According to r²SCAN, MgPtAgIn (F-43m) has a mean atomic volume of 17.5 A^3/atom.
At the r²SCAN level, Pt2MoWTa4 (Amm2) shows a mean atomic volume of 16.8 A^3/atom.